SnSeClI (space group Cm, No. 8) by PBE+D3(BJ) -> length of lattice vector a 14.32 Å, b 3.942 Å, lattice parameter c 18.52 Å, ρ 4.625 g/cc, average nearest-neighbour interatomic distance 2.749 Å, conventional unit cell angle β 98.40 °